Computed values

PBEsol on rescaled r2SCAN geometries run on HfN (Fm-3m), Br trapped at a vacancy of N (remark: not checked against measurements; the small cell strains the interstitial, raising its energy) finished: common logarithm of the vacancy content per matrix atom that puts half of the Br in Br–vacancy complexes at 100 °C = -81.6, common logarithm of the vacancy content per matrix atom that puts half of the Br in Br–vacancy complexes at 400 °C = -45.0, common logarithm of the vacancy content per matrix atom that puts half of the Br in Br–vacancy complexes at 800 °C = -28.0
r2SCAN on rescaled RPBE geometries run on Co (Fm-3m, cubic), Br trapped at a vacancy, ferromagnetic state (remark: not checked against measurements; the small cell strains the interstitial, raising its energy; this functional tends to overestimate metals' moments) finished: common logarithm of the vacancy content per matrix atom that puts half of the Br in Br–vacancy complexes at 100 °C = -71.4, common logarithm of the vacancy content per matrix atom that puts half of the Br in Br–vacancy complexes at 400 °C = -39.7, common logarithm of the vacancy content per matrix atom that puts half of the Br in Br–vacancy complexes at 800 °C = -25.0
PBEsol on rescaled r2SCAN geometries run on TiAlN₂ (I4₁/amd, tetragonal), Br trapped at a vacancy of Ti (remark: not checked against measurements; the small cell strains the interstitial, raising its energy; the lone vacancy reconstructs, with one Al atom moved from its own site to a site of Ti) finished: common logarithm of the vacancy content per matrix atom that puts half of the Br in Br–vacancy complexes at 100 °C = -32.7, common logarithm of the vacancy content per matrix atom that puts half of the Br in Br–vacancy complexes at 400 °C = -18.0, common logarithm of the vacancy content per matrix atom that puts half of the Br in Br–vacancy complexes at 800 °C = -11.2